Calculated properties

Q: What does PBEsol+DMFT give for Hf2MoPt (space group P4/mmm)?
A: The maximum dynamically screened moment of a d shell in the paramagnetic state is 0.139 Bohr magnetons, the maximum instantaneous local moment of a d shell is 1.707 Bohr magnetons and the quasiparticle mass renormalization is 1.070.

Q: What does PBEsol+DMFT give for TiSn5In2O2 (space group I4/mmm)?
A: The maximum dynamically screened moment of a d shell in the paramagnetic state is 0.324 Bohr magnetons, the maximum instantaneous local moment of a d shell is 1.452 Bohr magnetons and the quasiparticle mass renormalization is 1.169.

Task: estimate the PBEsol+DMFT result for YCuNiP2 (space group I-4m2) (on the lattice of CaCuNiP2).
Answer: maximum dynamically screened moment of a d shell in the paramagnetic state 0.025 Bohr magnetons, maximum instantaneous local moment of a d shell 0.949 Bohr magnetons and quasiparticle mass renormalization 1.059

Task: estimate the PBEsol+DMFT result for CaTiO3 (space group R-3).
Answer: maximum dynamically screened moment of a d shell in the paramagnetic state 0.000 Bohr magnetons and maximum instantaneous local moment of a d shell 1.164 Bohr magnetons

Task: estimate the PBEsol+DMFT result for W5Ru3 (space group Pm) (at the lattice parameters of W5Mo3).
Answer: maximum dynamically screened moment of a d shell in the paramagnetic state 0.123 Bohr magnetons, maximum instantaneous local moment of a d shell 1.567 Bohr magnetons and quasiparticle mass renormalization 1.097

Q: What does PBEsol+DMFT give for Ni3In2Sb (space group P6/mmm)?
A: The maximum dynamically screened moment of a d shell in the paramagnetic state is 0.073 Bohr magnetons, the maximum instantaneous local moment of a d shell is 0.972 Bohr magnetons and the quasiparticle mass renormalization is 1.264.

Q: What does PBEsol+DMFT give for NiZnGa (space group Imma)?
A: The maximum dynamically screened moment of a d shell in the paramagnetic state is 0.043 Bohr magnetons, the maximum instantaneous local moment of a d shell is 0.943 Bohr magnetons and the quasiparticle mass renormalization is 1.136.

Q: What does PBEsol+DMFT give for CaRu2SiP (space group I4mm)?
A: The maximum dynamically screened moment of a d shell in the paramagnetic state is 0.048 Bohr magnetons, the maximum instantaneous local moment of a d shell is 1.403 Bohr magnetons and the quasiparticle mass renormalization is 1.093.

Task: estimate the PBEsol+DMFT result for Ti2AuH2 (space group I4/mmm).
Answer: maximum dynamically screened moment of a d shell in the paramagnetic state 0.273 Bohr magnetons, maximum instantaneous local moment of a d shell 1.656 Bohr magnetons and quasiparticle mass renormalization 1.259

Q: What does PBEsol+DMFT give for In2MnSnS4 (space group I-42m)?
A: The maximum dynamically screened moment of a d shell in the paramagnetic state is 4.760 Bohr magnetons and the maximum instantaneous local moment of a d shell is 4.785 Bohr magnetons.

Q: What does PBEsol+DMFT give for Sc2CrN3 (space group I4/mmm) (at the lattice parameters of Sc2TiN3)?
A: The maximum dynamically screened moment of a d shell in the paramagnetic state is 2.860 Bohr magnetons and the maximum instantaneous local moment of a d shell is 3.082 Bohr magnetons.

Task: estimate the PBEsol+DMFT result for WMnNiAl (space group F-43m).
Answer: maximum dynamically screened moment of a d shell in the paramagnetic state 0.440 Bohr magnetons, maximum instantaneous local moment of a d shell 1.900 Bohr magnetons and quasiparticle mass renormalization 1.421

Q: What does PBEsol+DMFT give for Sn2TiS2Se4 (space group P-3m1) (+3% (0001) biaxial strain)?
A: The maximum dynamically screened moment of a d shell in the paramagnetic state is 0.044 Bohr magnetons and the maximum instantaneous local moment of a d shell is 1.399 Bohr magnetons.

Task: estimate the PBEsol+DMFT result for NiAu (space group P4/nmm) (at 8 GPa).
Answer: maximum dynamically screened moment of a d shell in the paramagnetic state 0.362 Bohr magnetons, maximum instantaneous local moment of a d shell 1.023 Bohr magnetons and quasiparticle mass renormalization 2.459

Task: estimate the PBEsol+DMFT result for V3S2Se3Te (space group Cm).
Answer: maximum dynamically screened moment of a d shell in the paramagnetic state 0.607 Bohr magnetons, maximum instantaneous local moment of a d shell 1.898 Bohr magnetons and quasiparticle mass renormalization 1.563

Q: What does PBEsol+DMFT give for VZnAl2 (space group I-4m2)?
A: The maximum dynamically screened moment of a d shell in the paramagnetic state is 0.500 Bohr magnetons, the maximum instantaneous local moment of a d shell is 1.981 Bohr magnetons and the quasiparticle mass renormalization is 1.440.